We ran r2SCAN meta-GGA on ordered Ba0.5Sr0.5TcO3 in #123 and found that its volume is 12.8 Å³ per atom. We ran HSE06 hybrid DFT on CsClO4 (cesium perchlorate) in #125 and found that its calculated least direct gap is 7.45 eV. When CaNi(SeO3)2 in C2/c is calculated with r2SCAN+U, the calculated least direct gap is 3.85 eV. When SrZrO3 in Cmcm is calculated with HSE06 hybrid DFT, the calculated band gap is 5.09 eV. When FeVO(PO4) in #2 is calculated with r2SCAN+U (remark: the magnetic order is undecided), the largest atomic moment is 3.51 μB, the magnetisation is 0.51 T and the lead of parallel spins over the best other order is -21 meV per magnetic atom. When LuThFe4P4 in #123 is calculated with r2SCAN meta-GGA, the volume is 14.2 Å³ per atom. When ZrBrCl in R3m is calculated with r2SCAN+rVV10, the volume is 23.1 Å³ per atom. We ran r2SCAN+rVV10 on MgIn2S4 (magnesium indium sulfide) in #156 and found that its net moment is 0.00 μB per atom. We ran r2SCAN meta-GGA on Li2CaMgF6 in #148 and found that its density is 2.72 g/cm³ and its cohesive energy is 4.87 eV/atom. We ran r2SCAN+rVV10 on CrWF6 in #148 and found that its density is 5.93 g/cm³, its energy above competing phases is 150 meV/atom and its cohesive energy is 4.87 eV/atom. We ran r2SCAN+rVV10 on GdOsC2 in Amm2 and found that its density is 11.05 g/cm³, its energy above competing phases is 178 meV/atom, its cohesive energy is 7.20 eV/atom and its states at Fermi level is 0.46 per eV per atom. We ran DFT (PBE) on SrSeO3 (strontium selenite) in #11 and found that its net moment is 0.00 μB per atom.